First-principles data

According to TASK, H_i near SiO2/4H-SiC on the polar (0001) and (0001̄) faces (model 3) (4.7 Å into the 4H-SiC from interface 2, the C face, (000-1), of 4H-SiC against SiO2, bonded to 1 C at charge +1, bonded to 3 Si at charge -1) (remark: one site in one model; the same calculation in HSE06 missed its lab check) has a defect level (+1/-1) above EV of 4H-SiC of 1.55 eV.